Formula & Symmetry & System & Method & Remark & Magnetic moment [μB/atom] & lab value \\
\hline
MnNi2In & Fm-3m & - & PBEsol & - & 1.06 & saturation moment per atom = 1.1 μB \\
tetragonal TiSiN & I4$_1$md & biaxially strained by +0.8% in the (001) plane & PBE & - & 0.21 & - \\
CoAg2Cu & Pmm2 & at 12 GPa & LDA & - & 0.40 & - \\
CuMnSb & I-4m2 & -4.5% uniaxial strain along [100] & revTPSS & - & 0.00 & - \\
rhombohedral Ru$_2$Co$_4$InAl & R$\bar{3}$m & - & WC & - & 1.08 & - \\
double perovskite Ba$_2$CaOsO$_6$ & - & - & PBEsol & not the ground state & 0.17 & - \\
TiReS3Se & P3m1 & - & r2SCAN & - & 0.13 & - \\
NbWV2O8 & Cmm2 & +2.4% biaxial strain in the (100) plane, other dimensions held & PBE & - & 0.35 & - \\